compound  symmetry  case  theory  remark  ¹⁷⁵Lu isotropic hyperfine parameter a [MHz]  anisotropic ¹⁷⁵Lu hyperfine constant b (A∥ = a + 2b) [MHz]
monoclinic HfO2  P21/c  In on Hf's site next to Lu on Hf's site, charge -1, spin 1/2, about C1 symmetry, nucleus: Lu with 7 O at 2.15 to 2.30 Å, part of the defect, 2.23 Å from the atom with the most spin  DD-PBE0 on HSE06 geometries  this charge is never the stable one; the isotropic part lacks core polarization  -33.1  1.26